First-principles data

PBEsol gives the (110) surface of NH4At [P-43m] (12.3 Å film) an ionization potential of 4.9 eV.
LDA predicts that Al3B2P4As(010) surface [Cm, No. 8] (7.1 Å slab) has an ionization potential of 5.5 eV.
HSE06 predicts that the (010) surface of KTaO3 [C2/c] (10.6 Å film) has an ionization potential of 6.9 eV.
r2SCAN predicts that Cs4RuO4(001) surface [I4/m, No. 87] (5.9 Å slab) (remark: not the ground state) has an ionization potential of 2.0 eV.